First-principles data

threefold-coordinated Si atom with one dangling bond and three Si neighbours, near the interface between Al2O3 and Si(001), 0.5 Å into the Si from interface 2, the lower (001) face of Si against Al2O3, total charge 0, reaction: Si• + HF → Si-F + H / r2SCAN+rVV10 (remark: one path at one site in one model; the released atom ends up bonded, not free; an end point may not be fully relaxed; more than one step, with one saddle converged; not checked against measurements) / energy of the transition state relative to the neutral dangling bond alone and HF in the gas -0.31 eV
C₃≡Si• defect near the nitrided SiO2/4H-SiC interface on the (0001) and (000-1) faces, 0.7 Å into the 4H-SiC from interface 1, the Si face, (0001), of 4H-SiC against nitrided SiO2, total charge 0, reaction: Si• + HF → Si-F + H / LC-ωPBE (remark: one path at one site in one model; not checked against measurements) / energy of the transition state relative to the neutral dangling bond alone and HF in the gas 1.17 eV / reaction energy from separated reactants to separated products -0.61 eV
Ge dangling bond backed by two O and one Ge near the GeO2/Ge(001) interface (model 2), 1.1 Å into the amorphous GeO2 from interface 1, total charge 0, reaction: Ge• + HF → Ge-F + H / DFT (r2SCAN) (remark: one path at one site in one model; a route with other bond changes is lower; an end point may not be fully relaxed; more than one step, with one saddle converged; not checked against measurements) / energy of the transition state relative to the neutral dangling bond alone and HF in the gas 1.43 eV
Si dangling bond (backed by one Ge, one O and one Si) near the interface of HfO2/SiO2 on Si0.75Ge0.25(001) strained to Si, 0.6 Å into the Si0.75Ge0.25 from interface 1, the upper (001) face of Si0.75Ge0.25 against SiO2, total charge 0, reaction: Si• + HF → Si-F + H / RPBE (remark: one path at one site in one model; the released atom ends up bonded, not free; not checked against measurements) / energy of the transition state relative to the neutral dangling bond alone and HF in the gas 1.12 eV / energy of the final state relative to the neutral dangling bond alone and HF in the gas -0.42 eV / reaction energy from separated reactants to separated products 0.32 eV
dangling orbital on indium coordinated by two P and one O in the vicinity of the interface that Al2O3 forms with the In-terminated (001) surface of InP, 0.4 Å into the InP from interface 2, the lower cation-terminated (001) face of InP against Al2O3, total charge 0, reaction: among the atoms of In• + HF, a step that breaks In-O, In-O, Al-O and O-H and forms In-O, In-O, In-O and O-H / HISS (remark: one path at one site in one model; a more direct path may be much lower; not checked against measurements) / energy of the transition state relative to the neutral dangling bond alone and HF in the gas 0.51 eV
N3≡Ga• dangling bond near the SiO2/Al0.25Ga0.75N polar-face interfaces, 0.6 Å into the Al0.25Ga0.75N from interface 1, the metal face, (0001), of Al0.25Ga0.75N against SiO2, total charge 0, reaction: Ga• + HF → Ga-F + H / hybrid DFT (HSE06) (remark: one path at one site in one model; the released atom ends up bonded, not free; an end point may not be fully relaxed; more than one step, with one saddle converged; not checked against measurements) / energy of the transition state relative to the neutral dangling bond alone and HF in the gas -0.43 eV